Computed values

- tetragonal InAg5Sr in I-4m2, (100) surface plane, thickness t = 7.2 Å: SevenNet-0 (machine-learned potential) specific surface energy 0.66 J m-2
- tetragonal Rh3Hf2Y in P4/mmm, (101) surface plane, thickness t = 9.2 Å: DFT (r2SCAN) specific surface energy 1.99 J m-2
- Y3Ge2 in P4/mbm, (100) surface, 11.3 Å film: SevenNet-l3i5 (machine-learned potential) specific surface energy 0.97 J m-2
- tetragonal Ni3Ir in P4/mmm, (110) surface plane, thickness t = 9.2 Å: DFT (PBEsol) specific surface energy 2.77 J m-2